Calculated properties

At the LAK on r2SCAN geometries level, an In atom (bonded to 5 O; 2.62 Å from the defect) at an O vacancy holding two H (charge +2; as one H on metal and a hydroxyl; the missing O was bonded to 2 In and 2 Zn; nearest metals Zn at 1.9 Å, Zn at 2.0 Å, In at 2.3 Å, In at 2.7 Å and Ga at 3.5 Å) in low-density amorphous InGaZnO$_4$ (5.24 g/cm³) (remark: such values missed their lab check, which had only other elements; a learned potential made the glass; the sign means little, as η is near 1) shows a ¹¹⁵In nuclear quadrupole coupling constant (C_Q) of -388 MHz.